DFT results

Task: estimate the r2SCAN+rVV10 result for Hg2SiO4 (space group Fddd).
Answer: formation energy per atom -1.55 eV per atom

Q: What does DFT-r2SCAN give for Mn2NbGa (space group P4/mmm)?
A: The Re εr at 633 nm wavelength is 6.2 and the absorptive part ε2 of the complex permittivity for 633 nm light is 20.